Computed values

scalar-relativistic PBE0 run on pair of neutral P and Ni atoms in vacuum, lowest-lying state found, measured from the free-atom dissociation limit (remark: not checked against measurements) finished: two-body interaction energy at 0.2 Å separation = 8006.3 eV, two-body interaction energy at 0.25 Å separation = 5042.9 eV, two-body interaction energy at 0.3 Å separation = 3292.5 eV, two-body interaction energy at 0.35 Å separation = 2228.2 eV, two-body interaction energy at 0.4 Å separation = 1547.0 eV, two-body interaction energy at 0.45 Å separation = 1103.8 eV
scalar-relativistic MP2 run on pair of neutral Y and Tc atoms in vacuum, lowest-lying state found, measured from the free-atom dissociation limit (remark: not checked against measurements; far from CCSD(T), as second order isn't enough) finished: two-body interaction energy at 1.4 Å separation = 20.52 eV, two-body interaction energy at 1.5 Å separation = 9.518 eV, two-body interaction energy at 1.6 Å separation = 2.764 eV
scalar-relativistic MP2 run on pair of neutral Ne and Kr atoms in vacuum, lowest-lying state found, measured from the free-atom dissociation limit (remark: the same calculation in r2SCAN missed its lab check on noble gases' repulsion below 80 eV) finished: two-body interaction energy at 0.15 Å separation = 11868.8 eV, two-body interaction energy at 0.2 Å separation = 6944.8 eV, two-body interaction energy at 0.25 Å separation = 4405.1 eV, two-body interaction energy at 0.3 Å separation = 2895.4 eV, two-body interaction energy at 0.35 Å separation = 1971.1 eV, two-body interaction energy at 0.4 Å separation = 1388.2 eV
scalar-relativistic MP2 run on pair of neutral Ca and Ta atoms in vacuum, lowest-lying state found, measured from the free-atom dissociation limit (remark: not checked against measurements; lacks spin-orbit coupling, which matters here) finished: two-body interaction energy at 1.6 Å separation = 10.54 eV, two-body interaction energy at 1.8 Å separation = 4.562 eV, two-body interaction energy at 2 Å separation = 1.969 eV, two-body interaction energy at 2.4 Å separation = 0.265 eV
scalar-relativistic ωB97M-V run on an isolated pair of neutral Na and Mo atoms, lowest electronic state found, relative to the separate atoms (remark: not checked against measurements) finished: two-body interaction energy at 1.8 Å separation = 3.975 eV, two-body interaction energy at 2 Å separation = 1.667 eV, two-body interaction energy at 2.2 Å separation = 0.406 eV, two-body interaction energy at 2.4 Å separation = -0.294 eV, two-body interaction energy at 2.6 Å separation = -0.655 eV
scalar-relativistic ωB97M-V run on pair of neutral N and Ag atoms in vacuum, lowest-lying state found, measured from the free-atom dissociation limit (remark: not checked against measurements) finished: two-body interaction energy at 0.15 Å separation = 10780.8 eV, two-body interaction energy at 0.2 Å separation = 6308.3 eV, two-body interaction energy at 0.25 Å separation = 3938.0 eV, two-body interaction energy at 0.3 Å separation = 2571.2 eV, two-body interaction energy at 0.35 Å separation = 1755.5 eV, two-body interaction energy at 0.4 Å separation = 1249.1 eV
scalar-relativistic LDA run on pair of neutral Be and Mo atoms in vacuum, lowest-lying state found, measured from the free-atom dissociation limit (remark: not checked against measurements) finished: two-body interaction energy at 0.35 Å separation = 1015.9 eV, two-body interaction energy at 0.4 Å separation = 716.8 eV, two-body interaction energy at 0.45 Å separation = 517.0 eV, two-body interaction energy at 0.5 Å separation = 381.3 eV, two-body interaction energy at 0.6 Å separation = 219.8 eV, two-body interaction energy at 0.7 Å separation = 132.8 eV
scalar-relativistic LDA run on an isolated pair of neutral Zr and Cs atoms, lowest electronic state found, relative to the separate atoms (remark: not checked against measurements) finished: two-body interaction energy at 2.4 Å separation = -0.051 eV, two-body interaction energy at 2.6 Å separation = -0.668 eV, two-body interaction energy at 2.8 Å separation = -0.958 eV, two-body interaction energy at 3 Å separation = -1.133 eV
scalar-relativistic CCSD(T) run on pair of neutral C and F atoms in vacuum, lowest-lying state found, measured from the free-atom dissociation limit (remark: not checked against measurements) finished: two-body interaction energy at 0.6 Å separation = 73.42 eV, two-body interaction energy at 0.7 Å separation = 34.14 eV, two-body interaction energy at 0.8 Å separation = 13.97 eV, two-body interaction energy at 0.9 Å separation = 3.314 eV, two-body interaction energy at 1 Å separation = -2.013 eV, two-body interaction energy at 1.1 Å separation = -4.475 eV
scalar-relativistic r2SCAN run on pair of neutral He and Ag atoms in vacuum, lowest-lying state found, measured from the free-atom dissociation limit (remark: not checked against measurements) finished: two-body interaction energy at 0.07 Å separation = 10980.4 eV, two-body interaction energy at 0.1 Å separation = 6374.7 eV, two-body interaction energy at 0.125 Å separation = 4396.2 eV, two-body interaction energy at 0.15 Å separation = 3189.1 eV, two-body interaction energy at 0.2 Å separation = 1881.1 eV, two-body interaction energy at 0.25 Å separation = 1222.9 eV
scalar-relativistic r2SCAN run on an isolated pair of neutral Fe and Cd atoms, lowest electronic state found, relative to the separate atoms (remark: not checked against measurements) finished: two-body interaction energy at 2.2 Å separation = 0.232 eV, two-body interaction energy at 2.4 Å separation = -0.200 eV, two-body interaction energy at 2.6 Å separation = -0.325 eV
scalar-relativistic Hartree-Fock run on an isolated pair of neutral Ca and Kr atoms, lowest electronic state found, relative to the separate atoms (remark: not checked against measurements) finished: two-body interaction energy at 3.25 Å separation = 0.401 eV, two-body interaction energy at 3.5 Å separation = 0.278 eV, two-body interaction energy at 3.75 Å separation = 0.190 eV, two-body interaction energy at 4 Å separation = 0.127 eV
scalar-relativistic CCSD(T) run on an isolated pair of neutral Al and Bi atoms, lowest electronic state found, relative to the separate atoms (remark: not checked against measurements; lacks spin-orbit coupling, which matters here) finished: two-body interaction energy at 1 Å separation = 138.1 eV, two-body interaction energy at 1.1 Å separation = 89.53 eV, two-body interaction energy at 1.2 Å separation = 59.20 eV, two-body interaction energy at 1.3 Å separation = 39.68 eV, two-body interaction energy at 1.4 Å separation = 26.69 eV, two-body interaction energy at 1.5 Å separation = 17.83 eV
scalar-relativistic LDA run on pair of neutral H and Cl atoms in vacuum, lowest-lying state found, measured from the free-atom dissociation limit (remark: not checked against measurements) finished: two-body interaction energy at 0.05 Å separation = 3523.5 eV, two-body interaction energy at 0.07 Å separation = 2260.0 eV, two-body interaction energy at 0.1 Å separation = 1353.7 eV, two-body interaction energy at 0.125 Å separation = 954.9 eV, two-body interaction energy at 0.15 Å separation = 706.0 eV, two-body interaction energy at 0.2 Å separation = 427.4 eV
scalar-relativistic CCSD(T) run on pair of neutral B and Ba atoms in vacuum, lowest-lying state found, measured from the free-atom dissociation limit (remark: not checked against measurements) finished: two-body interaction energy at 0.45 Å separation = 821.4 eV, two-body interaction energy at 0.5 Å separation = 618.1 eV, two-body interaction energy at 0.6 Å separation = 360.6 eV, two-body interaction energy at 0.7 Å separation = 222.0 eV, two-body interaction energy at 0.8 Å separation = 144.2 eV, two-body interaction energy at 0.9 Å separation = 96.58 eV
scalar-relativistic MP2 run on an isolated pair of neutral Y and Cd atoms, lowest electronic state found, relative to the separate atoms (remark: not checked against measurements) finished: two-body interaction energy at 1.6 Å separation = 20.54 eV, two-body interaction energy at 1.8 Å separation = 10.29 eV, two-body interaction energy at 2 Å separation = 5.238 eV, two-body interaction energy at 2.2 Å separation = 2.668 eV, two-body interaction energy at 2.6 Å separation = 0.539 eV, two-body interaction energy at 2.8 Å separation = 0.068 eV
scalar-relativistic PBE0 run on pair of neutral Se and Pt atoms in vacuum, lowest-lying state found, measured from the free-atom dissociation limit (remark: not checked against measurements) finished: two-body interaction energy at 0.8 Å separation = 553.4 eV, two-body interaction energy at 0.9 Å separation = 340.8 eV, two-body interaction energy at 1 Å separation = 211.6 eV
scalar-relativistic r2SCAN run on pair of neutral Zn and Bi atoms in vacuum, lowest-lying state found, measured from the free-atom dissociation limit (remark: not checked against measurements; lacks spin-orbit coupling, which matters here) finished: two-body interaction energy at 1.1 Å separation = 131.7 eV, two-body interaction energy at 1.2 Å separation = 83.64 eV, two-body interaction energy at 1.3 Å separation = 53.61 eV, two-body interaction energy at 1.4 Å separation = 34.66 eV, two-body interaction energy at 1.5 Å separation = 22.50 eV, two-body interaction energy at 1.6 Å separation = 14.59 eV
scalar-relativistic LDA run on an isolated pair of neutral Pd and Ir atoms, lowest electronic state found, relative to the separate atoms (remark: not checked against measurements; lacks spin-orbit coupling, which matters here) finished: two-body interaction energy at 1.1 Å separation = 152.5 eV, two-body interaction energy at 1.2 Å separation = 94.02 eV, two-body interaction energy at 1.3 Å separation = 57.60 eV, two-body interaction energy at 1.4 Å separation = 34.26 eV, two-body interaction energy at 1.5 Å separation = 19.50 eV, two-body interaction energy at 1.6 Å separation = 10.22 eV
scalar-relativistic ωB97M-V run on pair of neutral Co and Xe atoms in vacuum, lowest-lying state found, measured from the free-atom dissociation limit (remark: not checked against measurements) finished: two-body interaction energy at 2.2 Å separation = 1.425 eV, two-body interaction energy at 2.4 Å separation = 0.840 eV, two-body interaction energy at 2.6 Å separation = 0.580 eV, two-body interaction energy at 2.8 Å separation = 0.474 eV
scalar-relativistic LDA run on pair of neutral Se and I atoms in vacuum, lowest-lying state found, measured from the free-atom dissociation limit (remark: not checked against measurements) finished: two-body interaction energy at 2.2 Å separation = -2.766 eV, two-body interaction energy at 2.4 Å separation = -3.279 eV
scalar-relativistic r2SCAN run on pair of neutral Pd and Xe atoms in vacuum, lowest-lying state found, measured from the free-atom dissociation limit (remark: not checked against measurements) finished: two-body interaction energy at 1.4 Å separation = 46.18 eV, two-body interaction energy at 1.5 Å separation = 29.56 eV, two-body interaction energy at 1.6 Å separation = 18.73 eV, two-body interaction energy at 1.8 Å separation = 6.959 eV, two-body interaction energy at 2 Å separation = 1.993 eV, two-body interaction energy at 2.2 Å separation = 0.073 eV
scalar-relativistic Hartree-Fock run on pair of neutral H and Rh atoms in vacuum, lowest-lying state found, measured from the free-atom dissociation limit (remark: not checked against measurements) finished: two-body interaction energy at 0.25 Å separation = 593.9 eV, two-body interaction energy at 0.3 Å separation = 409.1 eV, two-body interaction energy at 0.35 Å separation = 288.9 eV, two-body interaction energy at 0.4 Å separation = 206.2 eV, two-body interaction energy at 0.45 Å separation = 148.4 eV, two-body interaction energy at 0.5 Å separation = 107.7 eV
scalar-relativistic PBE0 run on pair of neutral Na and Mg atoms in vacuum, lowest-lying state found, measured from the free-atom dissociation limit (remark: not checked against measurements) finished: two-body interaction energy at 0.1 Å separation = 9930.8 eV, two-body interaction energy at 0.125 Å separation = 6977.0 eV, two-body interaction energy at 0.15 Å separation = 5162.8 eV, two-body interaction energy at 0.2 Å separation = 3106.3 eV, two-body interaction energy at 0.25 Å separation = 1986.7 eV, two-body interaction energy at 0.3 Å separation = 1318.1 eV